Simulation summary

untwisted double-layer MoS₂ with staggered AbA BcB stacking order, P = 8 GPa along the layer normal, ABC notation starting at the bottom, uppercase for anion sites by r2SCAN+rVV10 (remark: not checked against measurements) -> net number of electrons transferred per unit area from the lower layer to the upper layer 5.51 ×10¹² cm⁻²
untwisted double-layer MoSe₂ with staggered AbA BcB stacking order, P = 2 GPa along the layer normal, ABC notation starting at the bottom, uppercase for anion sites by r2SCAN+rVV10 (remark: not checked against measurements) -> net number of electrons transferred per unit area from the lower layer to the upper layer 2.46 ×10¹² cm⁻²
a parallel bilayer of H-MoTe2 in AbA BcB stacking, under a vertical pressure of 1 GPa, sites lettered from the bottom, anions in capitals by r2SCAN+rVV10 (remark: not checked against measurements) -> net number of electrons transferred per unit area from the lower layer to the upper layer 2.12 ×10¹² cm⁻²
untwisted double-layer WS₂ with staggered AbA BcB stacking order, biaxial strain ε = +1%, site order: bottom to top, uppercase = anion by r2SCAN+rVV10 (remark: not checked against measurements) -> net number of electrons transferred per unit area from the lower layer to the upper layer 1.75 ×10¹² cm⁻²